BH3 adsorbed on the Mo(111) surface by rev-vdW-DF2 (remark: this method missed its lab check on binding energies) => harmonic Gibbs free energy of adsorption at 10 Pa and 200 °C -1.67 eV, harmonic Gibbs free energy of adsorption at 10 Pa and 300 °C -1.43 eV, harmonic Gibbs free energy of adsorption at 10 Pa and 400 °C -1.18 eV
adsorbed HCN on Ni–Si-terminated NiSi(010) (lattice constants ordered b < a < c) by optB88-vdW//rev-vdW-DF2 (remark: the same calculation in rev-vdW-DF2 missed its lab check on binding energies) => harmonic Gibbs free energy of adsorption at 10 Pa and 200 °C -0.50 eV, harmonic Gibbs free energy of adsorption at 10 Pa and 300 °C -0.25 eV, harmonic Gibbs free energy of adsorption at 10 Pa and 400 °C 0.00 eV
adsorbed Al(CH3)F2 on Al/Ni-terminated NiAl(110) by optB88-vdW//rev-vdW-DF2 (remark: the same calculation in rev-vdW-DF2 missed its lab check on binding energies) => harmonic Gibbs free energy of adsorption at 10 Pa and 200 °C -0.46 eV, harmonic Gibbs free energy of adsorption at 10 Pa and 300 °C -0.20 eV, harmonic Gibbs free energy of adsorption at 10 Pa and 400 °C 0.07 eV
CH3NCH2 adsorbed on Si-terminated hexagonal MoSi2(10-11) by rev-vdW-DF2 (remark: this method missed its lab check on binding energies) => harmonic Gibbs free energy of adsorption at 10 Pa and 200 °C -0.54 eV, harmonic Gibbs free energy of adsorption at 10 Pa and 300 °C -0.26 eV, harmonic Gibbs free energy of adsorption at 10 Pa and 400 °C 0.02 eV